Calculated properties

CuAu2Zn [P4/mmm] by PBEsol -> E_form -0.2 eV per atom
ordered Cs0.5Na0.5HI2 [I422, tetragonal] by LDA -> E_form -1.0 eV per atom
MgCdZr2Zn2 [Imma] by LDA (remark: doubtful: it includes the strain energy of another functional's geometry) -> E_form -0.1 eV per atom
K3NbO4 [Imm2, orthorhombic] by LDA -> E_form -2.5 eV per atom
RbLuRuH6 [F-43m, cubic] by r²SCAN+D3(BJ)-ATM -> E_form -0.4 eV per atom
Mg2ZnCd3S2Se4 [P1, triclinic] by PET-OMat-S+D3(BJ) (machine-learned potential) -> E_form -0.9 eV per atom
Ga3In2S2 [R-3m, rhombohedral] by r²SCAN -> E_form 0.0 eV per atom
LaNiAl [C2/m, monoclinic] by HSE06 (remark: doubtful: it includes the strain energy of another functional's geometry) -> E_form -0.6 eV per atom
lead diselenide (PbSe2) [Fd-3m, cubic] by PET-OMat-S (machine-learned potential) -> E_form 0.0 eV per atom
HfTi5N6 [P-6m2] by HSE06 -> E_form -1.7 eV per atom
MgLiN [P42/mmc, tetragonal] by PET-MAD-S 1.6 (machine-learned potential) -> E_form -0.6 eV per atom
Fe2PtPd [Cmmm, orthorhombic] by HSE06 -> E_form -0.5 eV per atom
Sn5Pb3O12 [P1] by mBEEF (remark: doubtful: it includes the strain energy of another functional's geometry) -> E_form -1.3 eV per atom
Sr2In2O5 [P4/mmm, tetragonal] by AM05 -> E_form -2.1 eV per atom
MgAs2O6 [P-31m, trigonal] by PBEsol -> E_form -1.7 eV per atom
Hf2TiS2Se4 [P3m1] by r²SCAN+D3(BJ) -> E_form -1.6 eV per atom
Zr4Ta4AgAu3 [I4mm, tetragonal] by r²SCAN -> E_form -0.3 eV per atom
ordered Zn0.2Hg0.8Se0.4Te0.6 [I-4m2, tetragonal] by r²SCAN -> E_form -0.3 eV per atom
TiNb2Ta2N5 [P3m1] by vdW-DF3-opt2 (remark: doubtful: it includes the strain energy of another functional's geometry) -> E_form -1.4 eV per atom
AgAuI2 [P63/mmc, hexagonal] by PBEsol -> E_form -0.1 eV per atom
Ca2MgSbBi [Cmc21, orthorhombic] by PET-OMAD-S+D3(BJ) (machine-learned potential) -> E_form -0.9 eV per atom
LaPtSn2Si [I4mm, tetragonal] by r²SCAN -> E_form -0.7 eV per atom
MgHg5SSe5 [Cm, monoclinic] by r²SCAN+rVV10 (remark: doubtful: it includes the strain energy of another functional's geometry) -> E_form -0.4 eV per atom
gallium phosphide (GaP) [P42/mnm, tetragonal] by HSE06 (remark: doubtful: it includes the strain energy of another functional's geometry) -> E_form -0.4 eV per atom [experiment: GaP (cubic, F-43m): formation enthalpy = -102 kJ/mol]